First-principles data

| Formula | Space group | Case | Functional | Result |
|---|---|---|---|---|
| ZnRhRuSb | F$\bar{4}$3m | - | r2SCAN | Ru 4d contribution to N(E$_{F}$) in states per eV per Ru atom 0.77; Rh 4d contribution to N(E$_{F}$) in states per eV per Rh atom 0.53; Zn 3d contribution to N(E$_{F}$) in states per eV per Zn atom 0.006; Sb 5s contribution to N(E$_{F}$) in states per eV per Sb atom 0.088; Sb 5p contribution to N(E$_{F}$) in states per eV per Sb atom 0.18 |
| AgAu7In2Bi2 | C2/m | - | r2SCAN | real permittivity ε′ at 633 nm -23; imaginary dielectric function ε$_{2}$(633 nm) 14 |
| HfRh5As | P4/mmm | - | r2SCAN | modulus of rigidity (G) 101 GPa; E 263 GPa; Poisson coefficient 0.30; mass per unit volume 12 g/cm³; incompressibility K 223 GPa; A^U 0.30 |
| CsSn3Br7 | C2/m | - | r2SCAN | electronic band gap at the r2SCAN level without SOC 2.13 eV |
| Mn$_{5}$MgO$_{8}$ | I$\bar{4}$m2 | - | r2SCAN+U | ∂E$_{g}$/∂p -16.0 meV/GPa; computed volumetric deformation potential of the energy gap 2.24 eV; computed rate of change of the minimum vertical gap with the natural logarithm of volume 2.15 eV; logarithmic derivative of the magnetic moment with respect to volume 0.19; incompressibility K 140 GPa |
| Rb$_{4}$P$_{3}$ | Cmcm | - | r2SCAN+rVV10 | enthalpy of formation -0.50 eV per atom |
| KBaUCl6 | P-31c | - | r2SCAN+U | nearest-neighbour U–Cl distance 2.78 Å; nearest-neighbour Ba–Cl distance 3.08 Å; nearest-neighbour K–Cl distance 3.19 Å |
| Pt$_{2}$FeZr$_{5}$ | Pbam | recoil-free γ-ray resonance absorption by iron-57 | r2SCAN | iron isomer shift referenced to α-Fe foil -0.74 mm/s; QS(Fe) 2.45 mm/s; EFG V$_{zz}$ (Fe) 14.1 ×10²¹ V/m²; EFG asymmetry parameter η at the Fe site 0.52 |
| C$_{6}$H$_{6}$ClN | P2$_{1}$/c | - | HSE06 | computed E$_{g}$^dir 5.20 eV; computed band gap including spin-orbit coupling 5.17 eV |
| Hg$_{3}$Cs$_{2}$Se$_{4}$ | Ibam | - | r2SCAN+rVV10 | stiffness matrix element C$_{11}$ 37.5 GPa; stiffness matrix element C$_{12}$ 19.9 GPa; stiffness matrix element C$_{13}$ 16.4 GPa; stiffness matrix element C$_{22}$ 39.6 GPa; stiffness matrix element C$_{23}$ 19.0 GPa; stiffness matrix element C$_{33}$ 36.7 GPa |
| RaSrCuO3 | C2/m | - | r2SCAN | mean-field critical temperature 439 K; Weiss constant θ -317 K; width of the magnon spectrum 493 meV; highest magnon speed 300 km/s |
| AuSc$_{4}$GeC$_{2}$ | P$\bar{6}$m2 | - | r2SCAN | unscreened Drude plasma frequency ħω_p 3.47 eV; minimum unscreened plasma energy over polarizations 0.92 eV; lowest plasmon energy ħω_pl 12.69 eV; solar absorptance of an opaque sample 49 %; daylight transmittance of a 10 nm film 22 %; spectral width of the hyperbolic regime 0.28 eV |
| Rh$_{6}$WTi | P4/mmm | - | r2SCAN | D(E$_{F}$) with spin-orbit interaction 0.47 per eV per atom; atomization energy per atom with SOC 5.97 eV per atom |
| Fe2Pt2Cu3 | C2/m | - | r2SCAN | product of resistivity and electron mean free path along the least favourable axis 13.0 ×10⁻¹⁶ Ω m²; degree of spin polarization of the current 59 % |
| Ga$_{3}$Ni$_{2}$La | P6/mmm | - | r2SCAN | unscreened Drude plasma frequency ħω_p 5.27 eV; minimum unscreened plasma energy over polarizations 4.96 eV; lowest plasmon energy ħω_pl 14.26 eV; −Re(ε)/Im(ε) at a wavelength of 633 nm 0.20; solar absorptance of an opaque sample 43 %; daylight transmittance of a 10 nm film 33 % |
| Mg8NiCu2 | C2/m | - | r2SCAN | unscreened Drude plasma frequency ħω_p 6.05 eV; minimum unscreened plasma energy over polarizations 5.29 eV; lowest plasmon energy ħω_pl 11.76 eV; −Re(ε)/Im(ε) at a wavelength of 633 nm 1.1; solar absorptance of an opaque sample 21 %; daylight transmittance of a 10 nm film 21 % |